CuAlGeTe4 (space group No. 82) / DFT-r2SCAN / shear elastic modulus 23 GPa / Young's modulus 56 GPa
CuVP2S6 (space group No. 1) / r2SCAN+rVV10 / shear elastic modulus 22 GPa / Young's modulus 54 GPa
Co2Sn3Se3 (space group No. 148) / DFT-r2SCAN / shear elastic modulus 61 GPa / Young's modulus 150 GPa
CaNi2GeAs (space group No. 107) / DFT-r2SCAN / shear elastic modulus 46 GPa / Young's modulus 119 GPa
InGeSe (space group No. 166) / r2SCAN+rVV10 / shear elastic modulus 20 GPa / Young's modulus 51 GPa
Ta2NbRe (space group No. 225) / DFT-r2SCAN / shear elastic modulus 74 GPa / Young's modulus 202 GPa
Co3Ga2B2 (space group No. 65) / DFT-r2SCAN / shear elastic modulus 84 GPa / Young's modulus 221 GPa
Cs5AsS4F2 (space group No. 38) / r2SCAN+rVV10 / shear elastic modulus 4 GPa / Young's modulus 11 GPa
Ga2Se2S (space group Imm2) / r2SCAN+rVV10 / shear elastic modulus 24 GPa / Young's modulus 60 GPa
BaIn2Ge2 (space group No. 164) / DFT-r2SCAN / shear elastic modulus 27 GPa / Young's modulus 69 GPa
Al4HfO8 (space group No. 12) / DFT-r2SCAN / shear elastic modulus 94 GPa / Young's modulus 240 GPa
Ta2Fe3Ge (space group No. 194) / DFT-r2SCAN / shear elastic modulus 105 GPa / Young's modulus 266 GPa
Tl2SnCl6 (space group No. 225) / r2SCAN+rVV10 / shear elastic modulus 12 GPa / Young's modulus 30 GPa
LiMgN (space group F-43m) / DFT-r2SCAN / shear elastic modulus 91 GPa / Young's modulus 214 GPa
Mn2Fe3Ge (space group P2/c) / DFT-r2SCAN / shear elastic modulus 72 GPa / Young's modulus 181 GPa
hexagonal Li3P / DFT-r2SCAN / shear elastic modulus 36 GPa / Young's modulus 84 GPa